DFT results

| Formula | Symmetry | System | Method | Remark | Result |
|---|---|---|---|---|---|
| polar Pca2₁ HfO<sub>2</sub> containing Sr on 3.12% of cation sites together with compensating O-site vacancies on 1.56% of O sites | - | (111) film, -1% biaxial strain, Hf<sub>31</sub>SrO<sub>63</sub> SQS cell, homogeneous polarization switching with polar and spacer layers interchanged | r2SCAN | the same calculation in r2SCAN+rVV10 missed its lab check; real films switch at far lower fields | intrinsic coercive field for forward switching, from the steepest slope of the energy path 14.2 MV/cm; intrinsic switching field from the maximum slope of the energy path, backward 12.2 MV/cm |
| diamond-cubic Ge | Fd-3m | interstitial H, with the pure elements as reservoirs | r²SCAN with HSE06 band edges | an unsure finite-size correction; not checked against measurements | defect formation enthalpy with the Fermi energy at midgap 1.51 eV; q minimizing the formation energy E<sub>f</sub>(q) at E<sub>F</sub> = E<sub>g</sub>/2 above the VBM 1 e |
| amorphous In-Zn-O with In:Zn = 1:5 | - | O atom (bonded to 1 In and 3 Zn; 3.62 Å from the defect) at interstitial H (charge +1; as a hydroxyl; nearest metals Zn at 2.5 Å, Zn at 2.5 Å, Zn at 2.6 Å, Zn at 2.7 Å and Zn at 2.8 Å) | r2SCAN | such values missed their lab check; a learned potential made the glass; includes a lasting rearrangement of the glass | nuclear quadrupole coupling constant C_Q of ¹⁷O -1.55 MHz; quadrupolar asymmetry 0.68 |
| W segregant at the coincidence interface between Cu(111) and β-Si<sub>3</sub>N<sub>4</sub>(0001) | - | solute coverage 1 atom per 0.50 nm², 9:1 coincidence cell, 0° rotation, Si<sub>3</sub>N<sub>4</sub> strained -0.3% and -0.3% | r2SCAN | this method missed its lab check; an idealized interface, with no sites tried inside the Si3N4; the conductor would break within itself first; the fracture surfaces are metastable; includes a transfer of charge that parted faces wouldn't have | effect of solute on work of separation, per solute atom, Rice-Wang (positive = cohesion-enhancing, negative = embrittling), Si<sub>3</sub>N<sub>4</sub>-side fracture surface carrying the solute -0.15 eV; W<sub>sep</sub>(segregated) − W<sub>sep</sub>(clean) per unit area, solute on the Si<sub>3</sub>N<sub>4</sub> fracture surface -0.05 J m⁻² |
| clean amorphous InGaZnO<sub>4</sub> | - | F atom (bonded to C; F-C 1.34 Å; one of 3 alike) of intact adsorbed hexafluoroacetylacetone (enol), surface coverage 0.86 nm⁻² | PBEsol ΔSCF on r²SCAN+rVV10 geometries | not checked against measurements; one small patch, and a learned potential made the glass; at best metastable, as a reacted form is lower; a bond of the surface opens | F 1s binding energy shift relative to F bonded to C in gas-phase hexafluoroacetylacetone (1.34 Å from its heavy neighbor) -1.11 eV |
| gaseous CoMe(CO)4⁺ | - | doublet, cation of: tetracarbonyl(methyl)cobalt | ωB97X-D3(BJ) | - | minimum Hirshfeld spin population on a single CO ligand 0.00; highest Hirshfeld spin population on one carbonyl ligand 0.03 |
| surface reaction CH<sub>3</sub>C(CH)CHC(CH<sub>2</sub>)CH<sub>2</sub>(ads) + O(ads) → CH<sub>3</sub>C(C)CHC(CH<sub>2</sub>)CH<sub>2</sub>(ads) + OH(ads) on Ru(10-15) | - | - | harmonic transition-state theory on optB88-vdW//rev-vdW-DF2 | the same calculation in rev-vdW-DF2 missed its lab check on barriers | log10 k<sub>fwd</sub> (s⁻¹ per site, unit coverages) at 200 °C 1.9; log10 k<sub>fwd</sub> (s⁻¹ per site, unit coverages) at 300 °C 3.8; log10 k<sub>fwd</sub> (s⁻¹ per site, unit coverages) at 400 °C 5.2; lg(k<sub>rev</sub>/s⁻¹) at 300 °C, site-normalised, unit coverages 1.8 |
| a free-standing (001) film of 7 cation layers cut from tetragonal (P42/nmc) ZrO2 | - | indexed on a 3.6 × 3.6 × 5.2 Å cell, bare | HSE06 on r²SCAN+rVV10 geometries | this method missed its lab check; the k-mesh can miss a band edge | IP (bulk VBM, average of both sides) 8.88 eV |
| CoSi<sub>2</sub> | No. 225 | C randomly substituted for Si, concentration 4% on the silicon sublattice, 2.9 per 100 sites overall | PBEsol | many defects may have changed form on relaxing | root-mean-square displacement of atoms from their ideal lattice positions 0.21 Å; largest principal strain against the perfect crystal at equal volume (in any cell, uncertain by up to 2 points) 1.1 % |
| gas-phase ligand exchange between NbF<sub>5</sub> and BCl<sub>3</sub> to form NbClF<sub>4</sub> and BCl<sub>2</sub>F | - | - | ωB97M-V//ωB97X-D3(BJ) | not checked against measurements | H(TS) − H(separated reactants) at 298 K on the singlet (S = 0) surface -6.8 kJ/mol |
| H_i point defect near the interface of a-Al<sub>2</sub>O<sub>3</sub> on a-InGa<sub>3</sub>Zn<sub>2</sub>O<sub>8</sub> | - | amorphous Al<sub>2</sub>O<sub>3</sub> layer, 2.4 Å away from interface 2, bonded to 1 oxygen when the charge is +1 and to 2 aluminum when it is -1 | r2SCAN | one site in one model; shallow levels aren't counted | charge state stable throughout the band gap of amorphous InGa<sub>3</sub>Zn<sub>2</sub>O<sub>8</sub> 1 e |
| Ba-substituted Pbca ZrO<sub>2</sub> (antipolar orthorhombic), Ba/(all cations) = 3.12%, compensating O vacancy site fraction = 1.56% | - | in-plane lattice fixed to the polar phase's (111) plane at +2% biaxial strain, most stable orientation of this phase, one Zr<sub>31</sub>BaO<sub>63</sub> special quasirandom structure | r²SCAN+rVV10 | - | average Bader charge of Ba 1.55 e; average Bader charge of Zr 2.69 e; average Bader charge of O -1.35 e |
| a-HfO<sub>2</sub> with a surface OH coverage of 6.7 per nm² | - | reaction HfCp(NMe2)3 → HfCp(NMe2)3* (between the inhibitors; HfCp(NMe2)3 = (cyclopentadienyl)tris(dimethylamido)hafnium) at a full inhibitor layer of 1,3-dimethylimidazol-2-ylidene (bound by IMe + H* → C5H9N2*; 0.8 per nm²), lateral cell area 1.19 nm², under 10 Pa of gas | transition-state theory on ωB97M-V//r²SCAN+rVV10 | not checked against measurements; from a constrained structure, not a true saddle; one patch of a glass that a learned potential made; the product can fall back, so it assumes a further step that takes 1 s; the top may be a constrained point on the way into the layer; with estimated vibrations | log10 of the net rate per site in s⁻¹ at 150 °C, ignoring competing reactions 3.9; log10 of the net rate per site in s⁻¹ at 250 °C, ignoring competing reactions -0.3; log10 of the net rate per site in s⁻¹ at 350 °C, ignoring competing reactions -3.5 |
| a-In-Ga-Zn-O (In:Ga:Zn = 4:2:3) containing an H_i defect | - | charge state q = -1, hydroxyl with r(O–In) = 2.11, 2.24 Å and r(H···O) = 1.86 Å to the next O | r2SCAN | a learned potential made the glass; this method's wavenumbers just missed their lab check | ν_O-H (harmonic) 3394 cm-1; O-H bond length 0.983 Å; Bader charge of H 0.59 e |
| the gas-phase dissociative ionization e⁻ + H2S → SH + H⁺ + 2 e⁻ | - | - | CCSD(T)//ωB97X-D3(BJ) | not checked against measurements | thermochemical threshold at 0 K 17.44 eV |
| amorphous Ga-Zn oxide (Ga:Zn = 1:1) | - | O atom (bonded to 3 Ga at 1.86 to 1.93 Å), defect-free, quenched sample 2 | LAK on r²SCAN geometries | such values missed their lab check; a learned potential made the glass | nuclear quadrupole coupling constant C_Q of ¹⁷O 5.03 MHz |
| Ta2Co | I4/mcm | r2SCAN structure | PBEsol + Boltzmann transport with a constant relaxation time | the same calculation in r2SCAN missed its lab check on Hall coefficients for a constant mean free path | ordinary low-field Hall coefficient R<sub>H</sub> for B ∥ a at 295 K (negative for electrons) 2.94 ×10⁻¹⁰ m³/C; ordinary Hall resistivity per unit field ρ<sub>H</sub>/B at 295 K for weak B along c (negative for electron-like conduction) -1.10 ×10⁻¹⁰ m³/C; direction-averaged ordinary low-field Hall coefficient R<sub>H</sub> at 295 K (negative for electrons) 1.59 ×10⁻¹⁰ m³/C |
| gas-phase dissociative electron attachment e⁻ + TaCl5(NMe3) → TaCl4(NMe3) + Cl⁻ | - | - | r²SCAN-D4//ωB97X-D3(BJ) | not checked against measurements | thermochemical threshold at 0 K 0.11 eV |
| NH<sub>2</sub>NH on Cl-precovered Rh(111) (6.0 Cl/nm²) | - | slab area 1.01 × 10⁻¹⁴ cm² per cell | RPBE//rev-vdW-DF2 | the same calculation in rev-vdW-DF2 missed its lab check on clean surfaces | E<sub>f</sub> (vs. NH<sub>3</sub>(g), H<sub>2</sub>(g)) 1.79 eV; change in adsorbate binding energy from the clean surface (positive = weakened, negative = strengthened) 0.29 eV |
| pair of neutral Ti and Hf atoms in vacuum | - | collision: head-on, energy: CM frame, electronic state: lowest found | scalar-relativistic MP2 | not checked against measurements; lacks spin-orbit coupling, which matters here; less sure, as one determinant describes the pair poorly; far from CCSD(T), as second order isn't enough | minimum approach distance at an energy of 1 eV 1.642 Å |
| reaction Co(iPr-amd)* + O* → Co(CH3CH(CH2)NC(CH3)NCH(CH3)CH3)* + OH* on Co(0001) | - | iPr-amd: N,N'-diisopropylacetamidinate | RPBE//rev-vdW-DF2 | - | reaction barrier referenced to the separately adsorbed reactants 1.88 eV |
| amorphous In-Zn-O with In:Zn = 2:1 | - | In atom (bonded to 6 O; 3.41 Å from the defect) at an O vacancy (charge +2; the missing O was bonded to 4 In; nearest metals In at 2.0 Å, In at 2.1 Å, In at 2.3 Å, In at 2.6 Å and In at 3.4 Å) | LAK on r²SCAN geometries | such values missed their lab check, which had only other elements; a learned potential made the glass | ¹¹⁵In C_Q 205 MHz |
| bare Cu(110) following iodine adsorption, 2.8 × 10¹⁴ cm⁻² I added | - | removal of one surface atom as CuI2(g), periodic surface cell, 0.72 nm² in area | rev-vdW-DF2//r²SCAN+rVV10 | not checked against measurements; an upper bound | removal energy of the most easily removed site found, with surface species providing any ligands 4.75 eV |
| Pt | No. 225 | freestanding 0.9 nm (111) film, 4-layer slab at 300 K, current in the [10-1] direction | RPBE on rescaled PBEsol geometries | not checked against measurements | width-normalized ballistic conductance at ΔE<sub>F</sub> = -0.2 eV 20.7 G₀/nm; width-normalized ballistic conductance at ΔE<sub>F</sub> = -0.1 eV 21.4 G₀/nm; width-normalized ballistic conductance at ΔE<sub>F</sub> = +0.1 eV 17.7 G₀/nm; width-normalized ballistic conductance at ΔE<sub>F</sub> = +0.2 eV 16.3 G₀/nm |